the reaction CH3C(C)C(CH)CH2* → CH3C(C)C(C)CH2* + H* on Ru(10-15) was studied in RPBE//rev-vdW-DF2 (remark: not checked against measurements), where its reaction energy (each species adsorbed separately) equals -0.84 eV.